DFT results

When one H2O molecule in ZrSiO4 glass (deepest energy well in a single cell, centered 2.28 Å from the closest atom of the undisturbed matrix, with a closest contact of 1.59 Å between H and O) is calculated with PBE0-D3(BJ) on r2SCAN+rVV10 geometries (remark: not checked against measurements; a learned potential made the glass; bonds of the glass change; for the intact gas, which may also react with the glass), the energy of solution from the gas phase (negative if energetically favourable) is -1.12 eV. When Be on the Mo site (BeMo) in MoP (molybdenum phosphide) (#187) (chemical potentials bounded by the elemental phases or spontaneous vacancy formation, competing compounds not considered) is calculated with RPBE on r2SCAN geometries (remark: not checked against measurements), the defect formation energy of dissolved Be, Mo-rich chemical potentials, bulk Be reference is 2.55 eV and the defect formation energy of dissolved Be, P-rich chemical potentials, bulk Be reference is 1.29 eV. We ran RPBE on r2SCAN geometries on the Mn interstitial (Mn_i) in Ni2Si (dinickel silicide) (#62) (remark: not checked against measurements; it pushes an atom of Ni off its site) and found that its heat of solution of Mn from bulk manganese is 3.12 eV. When In on Si's site in TiSi2 (Cmcm) (the lowest of the inequivalent sites, rich limits set by the pure elements or spontaneous vacancies, ignoring other compounds) is calculated with r2SCAN meta-GGA (remark: not checked against measurements), the defect formation energy of dissolved In, Ti-rich chemical potentials, bulk In reference is 0.51 eV and the defect formation energy of dissolved In, Si-rich chemical potentials, bulk In reference is 1.22 eV. We ran HSE06 on r2SCAN geometries on an extra Ru atom in amorphous TeO2 (charge 0, mean over cells' lowest sites) (remark: not checked against measurements; a learned potential made the glass) and found that its dissolution energy with respect to a free Ru atom is -4.23 eV. When He trapped at a vacancy in Ta (P42/mnm) (the lowest of the inequivalent Ta sites, He next to 2 Ta, including the vacancy's formation, He taken from He gas) is calculated with RPBE on rescaled r2SCAN geometries (remark: not checked against measurements), the solution energy E_sol excluding zero-point energy is 4.79 eV and the solution energy with zero-point vibrational energy (ZPVE) evaluated at the r2SCAN level is 4.85 eV. We ran r2SCAN+rVV10 on r2SCAN geometries on an extra Ga atom in densified amorphous SiO2 (charge +3, Fermi level at mid-gap, mean over cells' lowest sites) (remark: not checked against measurements; the glass is a bond-switching model) and found that its insertion energy relative to bulk Ga is 5.37 eV and its dissolution energy with respect to a free Ga atom is 2.34 eV. When Fe on the vanadium site (Fe_V) in V2AlC (vanadium aluminum carbide) (#194) is calculated with optB86b-vdW on r2SCAN geometries (remark: not checked against measurements), the solution energy of Fe relative to bulk Fe and bulk V is 1.32 eV.